DFT results

crystal & case & method & remark & result \\
\hline
5-layer MoS$_{2}$ slab with the stacking sequence AbA-BcB-CaC-AbA-BcB & stacking listed bottom to top, anions in uppercase & r2SCAN+rVV10 & not checked against measurements & per-interface interlayer cohesive energy 22.13 meV/Å^2 \\
1L-WS$_{2}$ on polar 1L-Ga$_{2}$S$_{3}$ (α-In$_{2}$Se$_{3}$ type) & 2×2 top layer, 30° interlayer rotation, √3×√3 polar bottom layer strained to fit, its intrinsic dipole pointing to WS$_{2}$ above its fourfold side & optB86b-vdW & not checked against measurements & interlayer BE 18.29 meV/Å^2; vertical separation between the closest atomic planes of neighboring layers 3.370 angstrom; change in electrostatic potential from the vacuum below to the vacuum above 1.327 V \\
CdBr$_{2}$-on-InSe bilayer (parallel, AbbA BcA → AbbA CaB sliding) & stacking order: bottom → top, anions: uppercase, in-plane lattices: strained to match & LDA & not checked against measurements; the LDA lacks long-range dispersion & interlayer binding energy (in AbbA BcA stacking) 8.48 meV/Å² \\
a bilayer of WSSe (S-W-Se from the bottom) sliding from AbA BaB to AbA CbC stacking & sites lettered from the bottom, anions in capitals & LDA & not checked against measurements; the LDA lacks long-range dispersion & interlayer binding energy per unit area in the AbA BaB configuration 13.26 meV/Å^2 \\